Computed values

An O atom (bonded to 1 In and 2 Ga; 3.10 Å from the defect) at an O vacancy (charge 0; the missing O was bonded to 3 In and 1 Ga; nearest metals In at 1.5 Å, In at 2.1 Å, In at 2.4 Å, Ga at 2.8 Å and In at 3.7 Å) in amorphous phase of InGaZnO<sub>4</sub> (270 K/ps quench) was studied in r²SCAN (remark: such values missed their lab check; a learned potential made the glass), where its ¹⁷O QCC (C_Q) equals 5.28 MHz and its quadrupole asymmetry parameter η equals 0.56.